Simulation summary

LDA predicts that a Te atom occupying an I lattice site in tetragonal RbKBrI (P4/mmm) (1 in 8) (remark: doubtful: it includes the strain energy of another functional's geometry) has an energy of substitution of 3.52 eV.
r²SCAN gives a Ba atom occupying a Sr lattice site in rhombohedral SrTa3O6 (R3m) (1 in 5) an electronic density of states near the Fermi level (within about 0.4 eV) of 0.367 states/eV per atom.
optB86b-vdW predicts that a Hg atom occupying an In lattice site (site 2 of 2) in tetragonal Mg12PtIn3 (P4/mmm) (1 in 6) (remark: doubtful: it includes the strain energy of another functional's geometry) has an energy of substitution of -0.29 eV.
r2SCAN+rVV10 predicts that a neutral Cu monovacancy in tetragonal Ni4CuAl3 (P4/mmm) (32-atom cell, from the pure elements) has a ΔEf of 1.36 eV.
HISS predicts that a (100)-oriented surface of orthorhombic Pd3Se (Cmcm) (3.8 Å film) (remark: doubtful) has a workfunction of 4.48 eV.
HSE06 gives an Ag atom occupying a Pt lattice site (site 2 of 3) in monoclinic Pt3Si (1 in 24) an electronic density of states near the Fermi level (within about 0.4 eV) of 0.207 states/eV per atom.
GGA-PBEsol gives a Ba atom occupying a K lattice site in rhombohedral KCa2O6I (R3) (1 in 4) a computed largest spacing between adjacent energy levels near the Fermi level of 2.239 eV and a computed HOMO-LUMO energy gap ΔEHL of 0.000 eV.
In the lab, Cu2O (Pn-3m) shows an ionisation energy of 5.4 eV. vdW-DF2 predicts that a (311)-oriented surface of cubic Cu2O (Pn-3m) (6.4 Å film) has an ionization energy of 5.31 eV.
r²SCAN predicts that the (110) surface of InNiSb (F-43m) (8.7 Å film) has a γ_surf of 0.65 J m⁻².
HSE06 predicts that a (11-20)-oriented surface of rhombohedral PtAgBi6 (R-3) (3.5 Å film) has an electronic density of states near the Fermi level (within about 0.2 eV) of 0.301 states/eV per atom.
GGA-PBEsol predicts that a neutral W-on-Ta antisite (site 3 of 3) in Ta5WAl2C4 (P-3m1) (48-atom cell) has an electronic density of states near the Fermi level (within about 0.4 eV) of 0.329 states/eV per atom.
r²SCAN predicts that W substituting for Al in A15 Nb3Al (Pm-3n) (1 in 8) has an electronic density of states near the Fermi level (within about 0.4 eV) of 1.079 states/eV per atom.
r²SCAN gives the (001) surface of Rh2In5 (C2/m) (14.3 Å film) an average nearest-neighbor distance of 2.726 Å, a z_max − z_min of the slab's atomic positions of 13.50 Å and a shortest interatomic contact of 2.656 Å.
PBEsol+DMFT predicts that tetragonal MgNi4As2 (P4_2/mnm) has a maximum dynamically screened moment of a d shell in the paramagnetic state of 0.071 μ_B, a largest instantaneous d-shell moment m_inst of 0.987 μ_B and a quasi-particle mass in units of the bare band mass of 1.386.
HSE06 predicts that neutral Au on the Ca site in orthorhombic CaYAu2Ga4 (Amm2) (32-atom cell, from the pure elements) (remark: doubtful: it includes the strain energy of another functional's geometry) has a ΔEf of 2.33 eV.
HSE06 gives WRh8 (I4/mmm) an electronic density of states near the Fermi level (within about 0.2 eV) of 0.631 states/eV per atom.
r²SCAN gives a (010)-oriented surface of monoclinic HfNb2MoC4 (C2/m) (4.7 Å film) a γ_surf of 3.25 J m⁻².
PBEsol+SOC gives a (110)-oriented surface of NaCl-type TmAs (6.1 Å film) a total magnetic moment per atom of 0.68 μB/atom.
r²SCAN predicts that an In atom occupying a Fe lattice site in orthorhombic Li2FeBr4 (Cmmm) (1 in 4) has a lattice constant a of 7.742 Å, a lattice constant b of 11.13 Å, a lattice constant c of 3.849 Å, an average distance from the dopant site to its 6 nearest neighbors of 2.755 Å and a volume change per atom of 1.816 %.
r²SCAN gives orthorhombic Ir3CoSi2 (Pmc2_1) (remark: doubtful: it includes the strain energy of another functional's geometry) a formation energy from the elements of -0.46 eV per atom.
rev-vdW-DF2 predicts that monoclinic Pd3Te2Se2 (Cm) (remark: doubtful: it includes the strain energy of another functional's geometry) has a Pd3Te4–Pd3Se4 mixing energy (C2/m endmembers as reference) of 5.305 meV/atom.
In the lab, Cu2ZnSiSe4 (wurtz-stannite, Pmn21) shows a band gap of 2.2 eV (300 K, indirect). HSE06 predicts that stannite Cu2ZnSiSe4 has a computed largest spacing between adjacent energy levels near the Fermi level of 1.597 eV and a computed HOMO-LUMO energy gap ΔEHL of 1.597 eV.
r²SCAN gives rhombohedral RbCrSe2 (R3m) a highest spin moment of any atom of 3.212 μ_B.
GGA-PBEsol gives a neutral Al-on-Nb antisite (site 1 of 2) in Al4Nb3C6 (R-3m) (52-atom cell, from the pure elements) a ΔEf of 2.33 eV.